Computed values

[HSE] β-Si3N4 [P63/m], O on N's site, charge -2, spin 1/2, on the N site with 3 Si at a mean 1.74 Å, about C1 symmetry, nucleus: Si with 3 N at 1.80 to 1.84 Å, 2.72 Å from the atom with the most spin (remark: this charge is never the stable one; the isotropic part lacks core polarization): principal ²⁹Si hyperfine value (smallest in size) = 102 MHz, principal ²⁹Si hyperfine value (middle in size) = 147 MHz, principal ²⁹Si hyperfine value (largest in size) = 157 MHz
[HSE] diamond cubic silicon, Mn_i center, charge +1, spin 2, about C3v symmetry, nucleus: Si with 4 Si at 2.35 to 2.36 Å, 4.75 Å from the atom with the most spin (remark: the isotropic part lacks core polarization): principal ²⁹Si hyperfine value (smallest in size) = 2.31 MHz, principal ²⁹Si hyperfine value (middle in size) = 3.27 MHz, principal ²⁹Si hyperfine value (largest in size) = 3.27 MHz
[HSE] 4H-silicon carbide [P63mc], (V_Si–P_Si) defect complex, 4H polytype, charge 0, spin 3/2, on the hexagonal site of Si and the quasi-cubic site of Si, about Cs symmetry, nucleus: Si with 4 C at 1.84 to 1.91 Å, 1.84 Å from the atom with the most spin, mean of 2 alike (remark: the isotropic part lacks core polarization): principal ²⁹Si hyperfine value (smallest in size) = 9.66 MHz, principal ²⁹Si hyperfine value (middle in size) = 10.3 MHz, principal ²⁹Si hyperfine value (largest in size) = 10.6 MHz
[HSE] monoclinic IGZO (InGaZnO4) [P2/m], (Si_Ga–N_O) defect complex, Ga and Zn ordered in rows, charge +1, spin 1/2, on the O site with 2 Ga and 2 Zn at a mean 2.03 Å, about C1 symmetry, nucleus: Si with 3 O at 1.64 to 1.69 Å and 1 N at 1.76 Å, part of the defect, 1.76 Å from the atom with the most spin (remark: the isotropic part lacks core polarization): principal ²⁹Si hyperfine value (smallest in size) = 34.1 MHz, principal ²⁹Si hyperfine value (middle in size) = 35.5 MHz, principal ²⁹Si hyperfine value (largest in size) = 35.9 MHz
[HSE] low quartz (silica), Ir_Si center, charge +2, spin 1/2, about C2 symmetry, nucleus: Si with 4 O at 1.58 to 1.74 Å, 3.23 Å from the atom with the most spin, mean of 2 alike (remark: the isotropic part lacks core polarization): principal ²⁹Si hyperfine value (smallest in size) = 0.80 MHz, principal ²⁹Si hyperfine value (middle in size) = 2.03 MHz, principal ²⁹Si hyperfine value (largest in size) = 2.16 MHz
[HSE] sinoite (disilicon dinitride oxide), (V_N–F_O) defect complex, charge +1, spin 1/2, about C1 symmetry, nucleus: Si with 1 O at 1.60 Å and 2 N at 1.70 to 1.73 Å, 3.2 Å from the atom with the most spin (remark: this charge is never the stable one; the isotropic part lacks core polarization): principal ²⁹Si hyperfine value (smallest in size) = -324 MHz, principal ²⁹Si hyperfine value (middle in size) = -325 MHz, principal ²⁹Si hyperfine value (largest in size) = -410 MHz
[HSE] zircon-type hafnium silicate, B_Si center, charge +1, spin 1, about C2v symmetry, nucleus: Si with 4 O at 1.62 to 1.63 Å, 3.53 Å from the atom with the most spin, mean of 2 alike (remark: a lower, rearranged state exists; the isotropic part lacks core polarization): principal ²⁹Si hyperfine value (smallest in size) = 0.10 MHz, principal ²⁹Si hyperfine value (middle in size) = 0.86 MHz, principal ²⁹Si hyperfine value (largest in size) = 0.94 MHz
[HSE] zinc-blende SiGe, (F_i–V_Ge) defect complex, an ordered alloy, charge -2, spin 1/2, about Cs symmetry, nucleus: Si with 4 Ge at 2.39 to 2.41 Å, 2.39 Å from the atom with the most spin, mean of 2 alike (remark: the isotropic part lacks core polarization): principal ²⁹Si hyperfine value (smallest in size) = -6.20 MHz, principal ²⁹Si hyperfine value (middle in size) = -7.42 MHz, principal ²⁹Si hyperfine value (largest in size) = -14.1 MHz